Relaxed structures from a DFT study of these cases:
- the Cu-O pair (Cu on Ir's site and O off-centre on a vacant Ir site) in Ir (Fm-3m); 108-site supercell
- Cu on Ir's site in Ir (Fm-3m); 108-site supercell
- O off-centre on a vacant Ir site in Ir (Fm-3m); 108-site supercell

They can include metastable forms, forms that only their symmetry keeps from distorting, and reference structures, such as a clean host or a free molecule. Many lattices were held, and may come from another functional. Learned potentials proposed many of the starting structures, and made any amorphous part.

A supercell with Cu in place of Ir and O in place of Ir (1 Cu, 106 Ir and 1 O atoms), relaxed in r2SCAN:
108
Lattice="0 -11.5579 0 -11.5579 0 0 0 0 -11.5579" pbc="T T T"
Ir -3.853 -3.844 -11.555
Ir -5.771 -1.927 -11.555
Ir -3.823 -11.555 -11.524
Ir -1.924 -1.897 -11.524
Cu -11.491 -9.565 -9.743
Ir -7.715 -9.633 -9.633
Ir -3.858 -9.631 -9.648
Ir -9.623 -7.697 -9.638
Ir -5.781 -7.703 -9.632
Ir -1.934 -7.708 -9.644
Ir -7.701 -5.774 -9.629
Ir -3.852 -5.778 -9.632
Ir -0.001 -5.789 -9.633
Ir -9.63 -3.855 -9.632
Ir -5.775 -3.849 -9.628
Ir -1.929 -3.831 -9.634
Ir -7.704 -1.926 -9.632
Ir -3.823 -1.897 -9.626
Ir 0 -1.931 -9.648
Ir -9.634 -0.007 -9.644
Ir -5.757 -0.002 -9.634
O -1.182 -10.814 -8.994
Ir -9.637 -9.634 -7.714
Ir -5.781 -9.629 -7.704
Ir -2.022 -9.586 -7.683
Ir -7.711 -7.708 -7.706
Ir -3.862 -7.699 -7.704
Ir -0.003 -7.711 -7.714
Ir -9.634 -5.785 -7.706
Ir -5.78 -5.781 -7.699
Ir -1.928 -5.778 -7.706
Ir -11.556 -3.855 -7.704
Ir -7.707 -3.854 -7.699
Ir -3.855 -3.85 -7.705
Ir -9.625 -1.935 -7.704
Ir -5.776 -1.929 -7.705
Ir -1.938 -1.936 -7.715
Ir -11.513 -0.096 -7.683
Ir -7.704 -0.002 -7.706
Ir -3.862 -0.011 -7.715
Ir -5.777 -11.556 -5.779
Ir -11.556 -9.63 -5.788
Ir -7.714 -9.638 -5.784
Ir -3.856 -9.634 -5.775
Ir -9.633 -7.707 -5.782
Ir -5.784 -7.705 -5.776
Ir -1.928 -7.709 -5.782
Ir -7.705 -5.779 -5.781
Ir -3.853 -5.777 -5.773
Ir -0.006 -5.788 -5.784
Ir -9.632 -3.857 -5.776
Ir -5.78 -3.854 -5.783
Ir -1.924 -3.851 -5.779
Ir -7.703 -1.926 -5.773
Ir -3.857 -1.931 -5.777
Ir -0.003 -1.929 -5.775
Ir -9.635 -0.001 -5.782
Ir -1.939 -0.012 -5.788
Ir -9.632 -9.635 -3.86
Ir -1.927 -9.634 -3.854
Ir -7.704 -7.704 -3.856
Ir -3.854 -7.699 -3.852
Ir -0.004 -7.706 -3.86
Ir -9.631 -5.778 -3.856
Ir -5.78 -5.778 -3.853
Ir -7.704 -3.854 -3.853
Ir -3.855 -3.854 -3.85
Ir -9.625 -1.928 -3.852
Ir -5.781 -1.929 -3.85
Ir -1.926 -1.93 -3.851
Ir -3.856 0 -3.851
Ir -0.002 -0.001 -3.854
Ir -5.784 -9.627 -3.846
Ir -1.926 -5.762 -3.838
Ir -11.554 -3.858 -3.846
Ir -7.689 0.001 -3.838
Ir -11.556 -9.629 -1.915
Ir -7.712 -9.627 -1.925
Ir -3.846 -9.631 -1.92
Ir -9.631 -7.704 -1.93
Ir -5.779 -7.706 -1.932
Ir -1.926 -7.705 -1.927
Ir -11.553 -5.785 -1.925
Ir -7.704 -5.778 -1.929
Ir -3.856 -5.775 -1.931
Ir -9.632 -3.853 -1.932
Ir -5.774 -3.848 -1.923
Ir -1.925 -3.839 -1.916
Ir -7.701 -1.929 -1.931
Ir -3.85 -1.924 -1.921
Ir 0.001 -1.92 -1.92
Ir -9.632 0.001 -1.927
Ir -5.765 0.001 -1.916
Ir -1.93 -0.003 -1.9
Ir -9.619 -9.631 -0.013
Ir -5.779 -9.629 -0.002
Ir -1.943 -9.628 -0.019
Ir -7.704 -7.699 -0.004
Ir -3.856 -7.699 -0.004
Ir 0 -7.693 -0.013
Ir -9.626 -5.778 -0.004
Ir -5.782 -5.773 -0.004
Ir -1.928 -5.773 -0.005
Ir -11.556 -3.853 -0.002
Ir -7.7 -3.855 -0.004
Ir -9.626 -1.93 -0.004
Ir -11.554 -0.016 -0.019
Ir -7.7 -0.002 -0.005

A supercell with Cu in place of Ir and O in place of Ir (1 Cu, 106 Ir and 1 O atoms), relaxed in r2SCAN:
108
Lattice="0 -11.5579 0 -11.5579 0 0 0 0 -11.5579" pbc="T T T"
Ir -7.684 -11.544 -11.554
Ir -1.933 -9.622 -11.552
Ir -0.005 -7.707 -11.552
Ir -9.629 -5.781 -11.556
Ir -1.925 -5.774 -11.55
Ir -7.701 -3.855 -11.555
Ir -3.847 -3.851 -11.556
O -10.285 -0.599 -10.261
Ir -5.798 -11.554 -9.629
Ir -1.914 -11.544 -9.62
Ir -7.747 -9.66 -9.635
Cu -11.532 -9.633 -9.615
Ir -3.846 -9.629 -9.631
Ir -9.631 -7.737 -9.633
Ir -5.789 -7.716 -9.635
Ir -1.93 -7.703 -9.633
Ir -11.553 -5.792 -9.63
Ir -7.708 -5.791 -9.631
Ir -3.874 -5.791 -9.635
Ir -5.77 -3.862 -9.632
Ir -1.926 -3.852 -9.63
Ir -9.619 -3.848 -9.619
Ir -7.687 -1.923 -9.616
Ir -3.846 -1.916 -9.63
Ir -0.03 -1.947 -9.537
Ir -0.005 -11.551 -7.665
Ir -9.631 -9.655 -7.714
Ir -5.785 -9.632 -7.707
Ir -1.926 -9.628 -7.71
Ir -7.71 -7.713 -7.707
Ir -3.853 -7.702 -7.706
Ir -0.002 -7.71 -7.713
Ir -9.63 -5.784 -7.703
Ir -5.776 -5.781 -7.7
Ir -1.933 -5.784 -7.708
Ir -7.699 -3.856 -7.702
Ir -3.856 -3.859 -7.702
Ir -0.001 -3.86 -7.7
Ir -9.614 -1.927 -7.688
Ir -5.782 -1.929 -7.705
Ir -1.934 -1.925 -7.698
Ir -7.731 -0.008 -7.736
Ir -3.857 -0.001 -7.701
Ir -7.713 -9.635 -5.791
Ir -3.849 -9.629 -5.786
Ir -0.004 -9.628 -5.793
Ir -9.636 -7.714 -5.789
Ir -5.783 -7.709 -5.782
Ir -1.923 -7.704 -5.779
Ir -7.704 -5.783 -5.776
Ir -3.852 -5.781 -5.779
Ir -0.006 -5.785 -5.79
Ir -9.632 -3.857 -5.776
Ir -1.927 -3.854 -5.771
Ir -5.778 -3.849 -5.778
Ir -7.704 -1.93 -5.778
Ir -3.852 -1.931 -5.778
Ir 0 -1.925 -5.782
Ir -9.626 -0.001 -5.8
Ir -5.792 -0.003 -5.791
Ir -1.932 0 -5.773
Ir -7.699 -11.557 -3.856
Ir -9.63 -9.628 -3.857
Ir -5.774 -9.629 -3.858
Ir -1.934 -9.631 -3.855
Ir -7.699 -7.7 -3.856
Ir -3.856 -7.702 -3.855
Ir -9.634 -5.793 -3.869
Ir -5.777 -5.779 -3.853
Ir -1.926 -5.776 -3.853
Ir -7.706 -3.86 -3.854
Ir -3.852 -3.852 -3.852
Ir -9.631 -1.927 -3.853
Ir -11.556 0.001 -3.853
Ir -3.873 -0.002 -3.871
Ir -0.005 -7.704 -3.85
Ir -11.552 -3.855 -3.844
Ir -5.779 -1.932 -3.848
Ir -1.927 -1.925 -3.845
Ir -1.929 -11.555 -1.928
Ir -9.618 -11.546 -1.919
Ir -7.703 -9.629 -1.927
Ir -3.848 -9.63 -1.925
Ir -0.002 -9.622 -1.924
Ir -9.634 -7.699 -1.931
Ir -5.777 -7.703 -1.925
Ir -1.929 -7.698 -1.928
Ir -11.553 -5.781 -1.915
Ir -7.706 -5.78 -1.933
Ir -3.852 -5.779 -1.925
Ir -5.776 -3.852 -1.926
Ir -1.926 -3.853 -1.928
Ir -9.631 -3.849 -1.921
Ir -7.702 -1.927 -1.932
Ir -3.847 -1.92 -1.926
Ir -0.002 -1.922 -1.925
Ir -5.777 -0.001 -1.929
Ir -0.036 -11.454 -0.039
Ir -9.609 -9.604 -0.023
Ir -5.778 -9.629 -0.002
Ir -7.702 -7.705 -0.002
Ir -3.848 -7.702 -0.003
Ir -5.779 -5.771 -0.008
Ir -0.002 -3.855 -0.003
Ir -9.544 -1.943 -0.016
Ir -5.78 -1.929 -0.001
Ir -1.928 -1.926 -0.001
Ir -3.853 -0.001 0.001

A supercell with Cu in place of Ir and O in place of Ir (1 Cu, 106 Ir and 1 O atoms), relaxed in r2SCAN:
108
Lattice="0 -11.5579 0 -11.5579 0 0 0 0 -11.5579" pbc="T T T"
Ir -7.7 -11.556 -11.556
Ir -0.002 -11.552 -11.552
Ir -5.778 -1.922 -11.556
Ir -3.845 -11.526 -11.526
Ir -5.752 -9.628 -11.531
Ir -1.883 -7.692 -9.725
Ir -5.752 -11.531 -9.628
Cu -11.556 -9.641 -9.641
Ir -7.696 -9.633 -9.633
Ir -9.629 -7.707 -9.633
Ir -5.8 -7.705 -9.648
Ir -7.714 -5.782 -9.631
Ir -3.86 -5.79 -9.645
Ir 0.001 -5.791 -9.635
Ir -1.929 -3.854 -9.633
Ir -9.615 -3.834 -9.629
Ir -5.782 -3.85 -9.633
Ir -11.556 -1.917 -9.633
Ir -7.698 -1.911 -9.628
Ir -3.849 -1.899 -9.635
Ir -9.631 -0.001 -9.631
Ir -1.93 -0.03 -9.646
O -3.21 -8.987 -8.987
Ir -1.883 -9.725 -7.692
Ir -9.629 -9.633 -7.707
Ir -5.8 -9.648 -7.705
Ir -11.549 -7.703 -7.703
Ir -7.707 -7.703 -7.703
Ir -3.952 -7.672 -7.672
Ir -9.638 -5.779 -7.71
Ir -5.785 -5.77 -7.704
Ir -1.926 -5.781 -7.706
Ir -7.705 -3.854 -7.7
Ir -3.855 -3.852 -7.707
Ir -0.001 -3.86 -7.711
Ir -9.635 -1.926 -7.7
Ir -5.779 -1.926 -7.703
Ir -1.925 -1.928 -7.701
Ir -11.55 -0.006 -7.708
Ir -7.705 -0.001 -7.703
Ir -3.864 -0.015 -7.711
Ir -7.714 -9.631 -5.782
Ir -3.86 -9.645 -5.79
Ir 0.001 -9.635 -5.791
Ir -9.638 -7.71 -5.779
Ir -5.785 -7.704 -5.77
Ir -1.926 -7.706 -5.781
Ir -7.71 -5.777 -5.777
Ir -3.852 -5.778 -5.778
Ir 0 -5.783 -5.783
Ir -9.632 -3.854 -5.778
Ir -5.78 -3.851 -5.772
Ir -1.932 -3.86 -5.778
Ir -11.556 -1.927 -5.783
Ir -7.707 -1.927 -5.783
Ir -3.852 -1.929 -5.776
Ir -9.629 -0.001 -5.772
Ir -5.783 -0.004 -5.774
Ir -1.926 -0.004 -5.774
Ir -1.929 -9.633 -3.854
Ir -7.705 -7.7 -3.854
Ir -3.855 -7.707 -3.852
Ir -0.001 -7.711 -3.86
Ir -9.632 -5.778 -3.854
Ir -5.78 -5.772 -3.851
Ir -1.932 -5.778 -3.86
Ir -7.708 -3.852 -3.852
Ir 0 -3.852 -3.852
Ir -9.63 -1.93 -3.851
Ir -1.922 -1.929 -3.857
Ir -11.551 -0.001 -3.85
Ir -9.615 -9.629 -3.834
Ir -5.782 -9.633 -3.85
Ir -3.852 -3.836 -3.836
Ir -5.782 -1.929 -3.849
Ir -7.707 -0.003 -3.848
Ir -3.855 -0.005 -3.85
Ir -5.778 -11.556 -1.922
Ir -11.556 -9.633 -1.917
Ir -7.698 -9.628 -1.911
Ir -3.849 -9.635 -1.899
Ir -9.635 -7.7 -1.926
Ir -5.779 -7.703 -1.926
Ir -1.925 -7.701 -1.928
Ir -11.556 -5.783 -1.927
Ir -7.707 -5.783 -1.927
Ir -3.852 -5.776 -1.929
Ir -9.63 -3.851 -1.93
Ir -1.922 -3.857 -1.929
Ir -5.782 -3.849 -1.929
Ir -7.703 -1.921 -1.921
Ir -3.851 -1.915 -1.915
Ir -0.003 -1.921 -1.921
Ir -9.628 -0.001 -1.927
Ir -1.926 -0.004 -1.927
Ir -9.631 -9.631 -0.001
Ir -1.93 -9.646 -0.03
Ir -11.55 -7.708 -0.006
Ir -7.705 -7.703 -0.001
Ir -3.864 -7.711 -0.015
Ir -9.629 -5.772 -0.001
Ir -5.783 -5.774 -0.004
Ir -1.926 -5.774 -0.004
Ir -11.551 -3.85 -0.001
Ir -7.707 -3.848 -0.003
Ir -3.855 -3.85 -0.005
Ir -9.628 -1.927 -0.001
Ir -1.926 -1.927 -0.004

A supercell with Cu in place of Ir and O in place of Ir (1 Cu, 106 Ir and 1 O atoms), relaxed in r2SCAN:
108
Lattice="0 -11.5579 0 -11.5579 0 0 0 0 -11.5579" pbc="T T T"
Ir -9.634 -9.63 -11.554
Ir -11.556 -7.707 -11.554
Ir -7.701 -7.704 -11.555
Ir -9.63 -5.775 -11.555
Ir -5.775 -5.774 -11.556
Ir -1.933 -5.779 -11.556
Ir -7.701 -3.849 -11.556
Ir -7.705 -0.007 -11.556
Ir -3.867 -7.708 -11.54
Ir -9.635 -1.941 -11.54
Ir -9.632 -11.556 -9.632
Ir -5.778 -11.555 -9.633
Ir -7.716 -9.634 -9.63
Ir -3.84 -9.637 -9.633
Cu -0.001 -9.632 -9.637
Ir -9.63 -7.704 -9.615
Ir -5.79 -7.708 -9.621
Ir -1.924 -7.706 -9.632
Ir -7.713 -5.786 -9.627
Ir -3.851 -5.781 -9.635
Ir -0.002 -5.79 -9.63
Ir -9.634 -3.864 -9.621
Ir -5.783 -3.857 -9.628
Ir -1.923 -3.851 -9.633
Ir -7.707 -1.924 -9.635
Ir -3.848 -1.922 -9.636
Ir -0.006 -1.914 -9.633
Ir -1.927 -0.001 -9.638
Ir -9.629 -9.619 -7.725
Ir -5.78 -9.633 -7.706
Ir -1.931 -9.633 -7.718
Ir -11.546 -7.703 -7.725
Ir -7.736 -7.707 -7.675
Ir -3.856 -7.704 -7.71
Ir -9.634 -5.809 -7.675
Ir -5.785 -5.779 -7.704
Ir -1.931 -5.775 -7.709
Ir -7.705 -3.859 -7.704
Ir -3.858 -3.85 -7.707
Ir -0.002 -3.853 -7.706
Ir -9.631 -1.929 -7.71
Ir -5.777 -1.932 -7.707
Ir -1.934 -1.928 -7.706
Ir -7.702 -0.005 -7.709
Ir -3.855 -0.008 -7.706
Ir -0.002 -0.005 -7.718
Ir -0.039 -9.67 -5.889
Ir -9.62 -11.551 -5.793
Ir -7.696 -9.628 -5.802
Ir -3.848 -9.63 -5.786
Ir -5.799 -7.702 -5.78
Ir -1.92 -7.693 -5.793
Ir -11.554 -5.769 -5.802
Ir -7.734 -5.807 -5.776
Ir -3.857 -5.775 -5.78
Ir -9.628 -3.873 -5.78
Ir -5.79 -3.864 -5.774
Ir -1.93 -3.851 -5.777
Ir -11.556 -1.922 -5.786
Ir -7.701 -1.931 -5.78
Ir -3.87 -1.943 -5.777
Ir -5.777 -0.004 -5.777
Ir -1.928 -0.001 -5.781
O -10.285 -8.359 -5.133
Ir -5.778 -9.634 -3.852
Ir -1.929 -9.632 -3.852
Ir -7.688 -7.69 -3.857
Ir -3.855 -7.704 -3.856
Ir -9.616 -5.761 -3.857
Ir -5.779 -5.778 -3.85
Ir -1.935 -5.771 -3.852
Ir -7.705 -3.853 -3.85
Ir -0.003 -3.852 -3.852
Ir -9.63 -1.928 -3.856
Ir -1.926 -1.921 -3.858
Ir -7.698 -0.008 -3.852
Ir -3.847 0 -3.858
Ir 0 -0.003 -3.852
Ir -9.531 -9.665 -3.816
Ir -0.034 -7.604 -3.816
Ir -3.849 -3.852 -3.847
Ir -5.778 -1.923 -3.847
Ir -7.704 -9.63 -1.912
Ir -3.84 -9.627 -1.922
Ir -0.002 -9.633 -1.911
Ir -9.618 -7.692 -1.931
Ir -5.774 -7.705 -1.924
Ir -1.927 -7.704 -1.925
Ir -11.557 -5.778 -1.912
Ir -7.702 -5.775 -1.922
Ir -3.855 -5.778 -1.919
Ir -5.778 -3.851 -1.929
Ir -9.632 -3.848 -1.924
Ir -1.928 -3.847 -1.927
Ir -11.553 -1.914 -1.922
Ir -7.705 -1.929 -1.919
Ir -3.851 -1.925 -1.927
Ir -9.631 -0.001 -1.925
Ir -5.773 -0.001 -1.927
Ir -1.926 0.001 -1.926
Ir -11.554 -11.553 -0.001
Ir -5.778 -9.637 -0.002
Ir -1.921 -9.627 -0.001
Ir -3.855 -3.85 0
Ir -0.005 -3.852 -0.002
Ir -5.777 -1.928 0
Ir -1.925 -1.925 -0.001
Ir -3.852 0.001 -0.001

A supercell with Cu in place of Ir and O in place of Ir (1 Cu, 106 Ir and 1 O atoms), relaxed in r2SCAN:
108
Lattice="0 -11.5579 0 -11.5579 0 0 0 0 -11.5579" pbc="T T T"
Ir -9.633 -9.633 -11.555
Ir -7.709 -7.702 -11.556
Ir -0.001 -7.709 -11.555
Ir -9.615 -5.763 -11.555
Ir -7.692 -3.842 -11.556
Ir -5.747 -1.896 -11.555
O -3.203 -10.916 -10.916
Ir -9.633 -11.555 -9.633
Ir -7.717 -9.629 -9.629
Ir -3.946 -9.597 -9.597
Cu -0.009 -9.637 -9.637
Ir -9.642 -7.71 -9.637
Ir -5.785 -7.696 -9.632
Ir -1.925 -7.699 -9.627
Ir -7.709 -5.786 -9.626
Ir -3.848 -5.782 -9.635
Ir -0.001 -5.797 -9.636
Ir -9.636 -3.853 -9.627
Ir -5.782 -3.852 -9.63
Ir -1.924 -3.854 -9.63
Ir -11.55 -1.92 -9.632
Ir -7.711 -1.92 -9.631
Ir -3.863 -1.94 -9.634
Ir -1.892 -0.09 -9.603
Ir -5.796 -0.016 -9.634
Ir -7.709 -11.556 -7.702
Ir -0.001 -11.555 -7.709
Ir -9.642 -9.637 -7.71
Ir -5.785 -9.632 -7.696
Ir -1.925 -9.627 -7.699
Ir -7.712 -7.705 -7.705
Ir -3.853 -7.704 -7.704
Ir 0.001 -7.709 -7.709
Ir -9.632 -5.78 -7.707
Ir -5.78 -5.775 -7.697
Ir -1.931 -5.786 -7.704
Ir -7.706 -3.854 -7.708
Ir -3.853 -3.854 -7.703
Ir 0.001 -3.858 -7.704
Ir -9.629 -1.926 -7.699
Ir -5.784 -1.931 -7.701
Ir -1.926 -1.931 -7.699
Ir -3.863 -0.014 -7.714
Ir -9.615 -11.555 -5.763
Ir -7.709 -9.626 -5.786
Ir -3.848 -9.635 -5.782
Ir -0.001 -9.636 -5.797
Ir -9.632 -7.707 -5.78
Ir -5.78 -7.697 -5.775
Ir -1.931 -7.704 -5.786
Ir -7.708 -5.779 -5.779
Ir -3.851 -5.762 -5.762
Ir 0.001 -5.787 -5.787
Ir -9.63 -3.855 -5.777
Ir -5.782 -3.856 -5.776
Ir -1.922 -3.854 -5.78
Ir -11.551 -1.921 -5.784
Ir -7.708 -1.929 -5.775
Ir -3.853 -1.93 -5.775
Ir -5.782 -0.002 -5.774
Ir -1.93 -0.002 -5.779
Ir -9.636 -9.627 -3.853
Ir -5.782 -9.63 -3.852
Ir -1.924 -9.63 -3.854
Ir -7.706 -7.708 -3.854
Ir -3.853 -7.703 -3.854
Ir 0.001 -7.704 -3.858
Ir -9.63 -5.777 -3.855
Ir -5.782 -5.776 -3.856
Ir -1.922 -5.78 -3.854
Ir -0.004 -3.855 -3.855
Ir -9.627 -1.932 -3.856
Ir -1.925 -1.928 -3.852
Ir -11.555 0 -3.856
Ir -7.692 -11.556 -3.842
Ir -7.702 -3.848 -3.848
Ir -3.851 -3.842 -3.842
Ir -5.777 -1.924 -3.847
Ir -3.857 -0.003 -3.831
Ir -5.747 -11.555 -1.896
Ir -11.55 -9.632 -1.92
Ir -7.711 -9.631 -1.92
Ir -3.863 -9.634 -1.94
Ir -9.629 -7.699 -1.926
Ir -5.784 -7.701 -1.931
Ir -1.926 -7.699 -1.931
Ir -11.551 -5.784 -1.921
Ir -7.708 -5.775 -1.929
Ir -3.853 -5.775 -1.93
Ir -9.627 -3.856 -1.932
Ir -1.925 -3.852 -1.928
Ir -5.777 -3.847 -1.924
Ir -11.555 -1.927 -1.927
Ir -7.699 -1.924 -1.924
Ir -3.847 -1.899 -1.899
Ir -9.627 -0.002 -1.93
Ir -1.929 -0.014 -1.943
Ir -1.892 -9.603 -0.09
Ir -5.796 -9.634 -0.016
Ir -3.863 -7.714 -0.014
Ir -5.782 -5.774 -0.002
Ir -1.93 -5.779 -0.002
Ir -11.555 -3.856 0
Ir -3.857 -3.831 -0.003
Ir -9.627 -1.93 -0.002
Ir -1.929 -1.943 -0.014
Ir -11.555 -0.017 -0.017
Ir -7.686 -0.004 -0.004
